Simulation summary

LAK on r²SCAN geometries gives an O atom (bonded to 1 In, 1 Ga and 1 Zn; 2.74 Å from the defect) at interstitial H (charge -1; as H on metal; nearest metals Ga at 1.6 Å, In at 2.9 Å, Zn at 2.9 Å, In at 3.1 Å and Zn at 3.1 Å) in amorphous InGaZnO4 of low density (4.75 g/cm³) (remark: such values missed their lab check; a learned potential made the glass; the structure isn't a minimum in HSE06; usually not the lowest form at this charge; includes a lasting rearrangement of the glass; the sign means little, as η is near 1) a ¹⁷O C_Q of -4.09 MHz.